First-principles data

- BiSO3F (P21/m), (100) surface, 9.1 Å film: r2SCAN E_surf 0.17 J/m2
- KRhSe2 (R3m), Mn substituting for Rh, 14.3% Mn: DD-r²SCANH (remark: doubtful: the run may have ended in a false, metastable or unconverged electronic or spin state) calculated widest band gap in the vicinity of the Fermi level 0.984 eV, calculated energy separation between the highest filled and lowest empty states 0.000 eV
- Ag4Ba3Sn2 (C2/m, no. 12), (010) surface, 9.6 Å slab: PBEsol E_surf 0.67 J/m2
- As2Ni7Ta (I4/mmm, no. 139), (100) surface, 5.5 Å slab: SOGGA (remark: doubtful: it includes the strain energy of another functional's geometry) E_surf 2.05 J/m2